Simulation summary

Crystal; Space group; System; Method; Remark; Result
PtAl2; Fm-3m; P trapped at a vacancy of Al, P next to 4 Pt and 6 Al; PBEsol on rescaled r2SCAN geometries; "not checked against measurements; the lowest interstitial has a host atom off its site, which may take a high barrier to reach; in the undisturbed crystal it would dissolve less, bind to vacancies much more strongly and perhaps move faster"; "interstitial P–vacancy binding energy without zero-point correction (positive = attractive) 1.61 eV; Eb(P–vacancy) for interstitial P (positive = bound, incl. r²SCAN ZPE) 1.61 eV"
TiN; Fm3̄m; one P atom captured by the N monovacancy, P next to 6 Ti; r2SCAN; "not checked against measurements; the small cell strains the interstitial, raising its energy"; "interstitial P–vacancy binding energy without zero-point correction (positive = attractive) 6.97 eV; binding energy Eb between the vacancy and the P interstitial (zero-point vibrations included, positive if binding is favourable) 6.97 eV"